First-principles data

kesterite-type copper zinc tin sulfide
functional: TM
computed widest DOS gap near the Fermi level E_F: 0.314 eV
computed ε(lowest unoccupied) − ε(highest occupied): 0.314 eV

Ba₈BO₁₅ (Cm)
functional: hybrid DFT (HSE06)
computed widest DOS gap near the Fermi level E_F: 2.716 eV
computed ε(lowest unoccupied) − ε(highest occupied): 0.575 eV
maximum spin magnetic moment on a single atom: 0.081 Bohr magnetons

Yb₇Au₃ (P6₃mc), La(Yb) defect (site 1 of 3), 1-in-28 replacement
functional: MACE-MPA-0 (machine-learned potential)
ΔE_sub: 0.28 eV

NaMn₃O₆ (C2/m)
functional: DFT-PBEsol
lattice constant a: 4.871 angstrom
b-axis lattice constant: 8.424 angstrom
unit cell dimension c: 5.927 angstrom
crystal density: 4.029 g cm⁻³
avg. NN distance r_NN: 1.958 angstrom
cell angle beta (conventional cell): 105.8 deg

Ba₂TiRuO₆ (I4/mmm), La(Ba) defect, 1-in-6 replacement
functional: HISS
net μ_spin per cell: 5 Bohr magnetons
maximum spin magnetic moment on a single atom: 1.324 Bohr magnetons

Ti₂Cu₃Al (Cmmm), (1 0 0) surface, 8.3 Å slab
functional: BEEF-vdW
remark: doubtful: it includes the strain energy of another functional's geometry
E_surf: 1.58 J m⁻²

CoAg₃Cu₂ (C2/m), (1 0 0) surface, 12.3 Å slab
functional: DFT (r2SCAN)
maximum spin magnetic moment on a single atom: 1.926 Bohr magnetons

Ta3WIr4 (Pmmm), Au substituting for Ir (next to 4 Ir, 6 Ta and 2 W), 1 in 16
functional: r2SCAN+SOC
mean density of states in a window of roughly ±0.4 eV centred on E_F: 0.591 states/eV per atom

Ca3EuGe2As4 (Cm)
functional: hybrid DFT (HSE06)
net magnetic moment μ: 0.70 μB/atom

Rb₂PtC₆N₆ (P3̄1m)
functional: SevenNet-l3i5+D3(BJ) (machine-learned potential)
average volume per atom: 23.3 Å³ per atom

AgIn (P2₁/m)
functional: hybrid DFT (HSE06)
computed VBM–CBM gap: 0.00 eV

Sr₂ScSbO₆ (C2/m), neutral V(O) defect (5-fold site), relative to the pure elements, supercell of 30 atoms
functional: r2SCAN+rVV10
formation energy: 4.75 eV

Co5Pd (P4/mmm), (110) surface, 7.2 Å film
functional: DFT-PBEsol
E_surf: 2.52 J m⁻²

SrRh₂Ga₂ (Fddd)
functional: vdW-DF-cx
computed VBM–CBM gap: 0.00 eV

ScNi₂AsO₆ (R3), Cd(Sc) defect, 1-in-4 replacement
functional: LDA+U
net μ_spin per cell: 1 Bohr magnetons
maximum spin magnetic moment on a single atom: 1.660 Bohr magnetons

RhPdZnAl (P4mm), (110) surface, 10.7 Å film
functional: BEEF-vdW
mean density of states in a window of roughly ±0.2 eV centred on E_F: 0.332 states/eV per atom